Simulation summary

At the r²SCAN+U level, O6PbPuSc (P-31c, No. 163) shows a Pu–O nearest-neighbor distance of 2.00 Å, a Sc–O nearest-neighbor distance of 2.11 Å and a Pb–O nearest-neighbor distance of 2.54 Å.
According to DFT (r2SCAN), Ba2LaO6Ta (Fm-3m, No. 225) has a Ta–O nearest-neighbor distance of 1.99 Å, a La–O nearest-neighbor distance of 2.36 Å and a Ba–O nearest-neighbor distance of 3.08 Å.
At the DFT (r2SCAN) level, BaP2Pt (Cm, No. 8) shows a smallest phosphorus–phosphorus separation d_min of 2.22 Å, a Pt–P nearest-neighbor distance of 2.39 Å and a Ba–P nearest-neighbor distance of 3.14 Å.
According to r²SCAN+rVV10, Br8CaMg3 (R-3m, No. 166) has a Mg–Br nearest-neighbor distance of 2.68 Å and a Ca–Br nearest-neighbor distance of 2.84 Å.
At the r²SCAN+rVV10 level, AgCuSe2 (Immm, No. 71) shows a Cu–Se nearest-neighbor distance of 2.41 Å and an Ag–Se nearest-neighbor distance of 2.68 Å.
At the DFT (r2SCAN) level, Al4CuPt (P4/mmm, No. 123) shows a Cu–Al nearest-neighbor distance of 2.50 Å and a Pt–Al nearest-neighbor distance of 2.54 Å.
At the DFT (r2SCAN) level, AlGa6Mg (P4/mmm, No. 123) shows a smallest gallium–gallium separation d_min of 2.44 Å, a Ga–Al nearest-neighbor distance of 2.70 Å and a Mg–Ga nearest-neighbor distance of 3.10 Å.
At the DFT (r2SCAN) level, SiTa2Ti (Cmcm, No. 63) shows a Ta–Si nearest-neighbor distance of 2.57 Å and a Ti–Si nearest-neighbor distance of 2.66 Å.
At the DFT (r2SCAN) level, V6Ga7 (Cm) shows a smallest vanadium–vanadium separation d_min of 2.55 Å and a V–Ga nearest-neighbor distance of 2.56 Å.
According to DFT (r2SCAN), MgRhSm4 (F-43m, No. 216) has a Sm–Rh nearest-neighbor distance of 2.86 Å, a smallest magnesium–magnesium separation d_min of 3.11 Å and a Sm–Mg nearest-neighbor distance of 3.38 Å.
At the DFT (r2SCAN) level, AsGeLaNi2 (P4/nmm, No. 129) shows a Ni–Ge nearest-neighbor distance of 2.40 Å, a Ni–As nearest-neighbor distance of 2.42 Å and a La–As nearest-neighbor distance of 3.16 Å.
According to DFT (r2SCAN), Al2O3 (aluminum(III) oxide) (Pnnm, No. 58) has an Al–O nearest-neighbor distance of 1.67 Å.
According to DFT (r2SCAN), Au5CrPd6 (P2/m, No. 10) has a Cr–Pd nearest-neighbor distance of 2.77 Å and a Pd–Au nearest-neighbor distance of 2.78 Å.
At the DFT (r2SCAN) level, AgGeRhSr (P4/nmm, No. 129) shows a Rh–Ge nearest-neighbor distance of 2.43 Å, a smallest silver–silver separation d_min of 2.89 Å and a Sr–Ge nearest-neighbor distance of 3.24 Å.
According to DFT (r2SCAN), CsF6RbZr (P-31c, No. 163) has a Zr–F nearest-neighbor distance of 2.02 Å, a Rb–F nearest-neighbor distance of 2.81 Å and a Cs–F nearest-neighbor distance of 3.02 Å.
According to r²SCAN+rVV10, C7H7NO4Se (P2_12_12_1, No. 19) has a H–O nearest-neighbor distance of 1.00 Å, a H–N nearest-neighbor distance of 1.01 Å, a C–H nearest-neighbor distance of 1.08 Å, a C–O nearest-neighbor distance of 1.26 Å, a smallest carbon–carbon separation d_min of 1.38 Å and an O–Se nearest-neighbor distance of 1.67 Å.
At the r²SCAN+rVV10 level, Cl6LiPu2 (P2_1/c, No. 14) shows a Li–Cl nearest-neighbor distance of 2.43 Å and a Pu–Cl nearest-neighbor distance of 2.82 Å.
At the r²SCAN+rVV10 level, Ag3Ru(NH3)6(CN)6·2H2O (P-1, No. 2) shows an O–H nearest-neighbor distance of 0.97 Å, a N–H nearest-neighbor distance of 1.02 Å, a C–N nearest-neighbor distance of 1.16 Å, an Ag–C nearest-neighbor distance of 2.04 Å and a Ru–N nearest-neighbor distance of 2.10 Å.
At the DFT (r2SCAN) level, B2GaIr2 (I4/mmm, No. 139) shows an Ir–B nearest-neighbor distance of 2.16 Å and an Ir–Ga nearest-neighbor distance of 2.64 Å.
According to r²SCAN+rVV10, Cl5CuSrTl2 (Cmc2_1, No. 36) has a Cu–Cl nearest-neighbor distance of 2.27 Å, a Sr–Cl nearest-neighbor distance of 2.85 Å and a Tl–Cl nearest-neighbor distance of 3.12 Å.
According to DFT (r2SCAN), As2O7RbRh (P-1, No. 2) has an As–O nearest-neighbor distance of 1.67 Å, a Rh–O nearest-neighbor distance of 2.01 Å and a Rb–O nearest-neighbor distance of 2.81 Å.
At the DFT (r2SCAN) level, As6BaCo10 (Pnma, No. 62) shows a Co–As nearest-neighbor distance of 2.23 Å and a Ba–As nearest-neighbor distance of 3.25 Å.
According to r²SCAN+rVV10, GaSnBi (I4mm) has a Ga–Sn nearest-neighbor distance of 3.00 Å and a Ga–Bi nearest-neighbor distance of 3.13 Å.
At the DFT (r2SCAN) level, ordered Mg0.25Zn0.75Ni (P4/mmm, No. 123) shows a Ni–Zn nearest-neighbor distance of 2.47 Å and a Mg–Ni nearest-neighbor distance of 2.55 Å.